formula & system & theory & remark & result \\
\hline
β-Si3N4(0001) with 6.0 NH2 and 6.0 NH per nm² & reaction N-SiH(NMe2)2* + NH2 → N-SiH(NH2)(NMe2)* + NMe2 (ligand's substitution by a radical; following N-H* + SiH(NMe2)3 → N-SiH(NMe2)2* + HNMe2; the grafted Si is bonded to one NH of the surface), 1.50 nm² cell & HSE06-D3(BJ)//r2SCAN+rVV10 with a CCSD(T) cluster correction & not checked against measurements; a barrierless path may exist; an electron probably moves on adsorption; the surface has already gained unpaired spins & activation barrier relative to the adsorbed state 0.41 eV \\
fluorinated ($\bar{1}$11) surface of monoclinic HfO$_{2}$ with 18.3 F atoms per nm² & ligand transfer F* + CCl4 → Cl* + CFCl3, which hands Cl to a top Hf atom (originally bonded to 5 F and 3 O), 1.31 nm² slab cell & RPBE//r2SCAN+rVV10 & r2SCAN+rVV10 missed its lab check on barriers; a lower path may exist; the starting site has a lower form; the surface is metastable, as it has a lower form & activation barrier relative to the adsorbed state 1.73 eV; transition-state energy relative to the separated reactants 1.99 eV; energy barrier of the back reaction from the adsorbed products 0.19 eV \\
stepped H-terminated 4H-SiC(0001) surface with bilayer-high steps & reaction AlCH3(g) + H* → AlH(CH3)* (insertion in a surface bond) at a surface C atom at a step's edge, in-plane supercell area 2.62 nm² & RPBE//r2SCAN+rVV10 & not checked against measurements; a barrierless path may exist & activation barrier relative to the adsorbed state 1.23 eV; transition-state energy relative to the separated reactants 1.26 eV; activation energy for the back reaction 1.93 eV; ΔE‡_overall, largest rise from any state to a subsequent one 1.26 eV \\
Cl/Si(100)-(2×1) with Cl-Si-Si-Cl dimers & etch step Cl2(g) → Cl (on the site's neighbour Si) + Cl (on the site's own Si), with the surface's Si-Si parted (the first reaction of Cl2 near the Si-Si back bond of (*O)(*Si)(*SiCl)SiCl; O inserted in one of its back bonds), A$_{cell}$ = 1.18 nm² & rev-vdW-DF2//r2SCAN+rVV10 & r2SCAN+rVV10 missed its lab check on barriers; another bond may react more easily & activation barrier relative to the adsorbed reactants 0.46 eV; transition-state energy relative to the separated reactants 0.25 eV; energy barrier for the reverse reaction 2.45 eV; effective activation energy E$_{a}$,eff (greatest rise from any state to any later state) 0.46 eV \\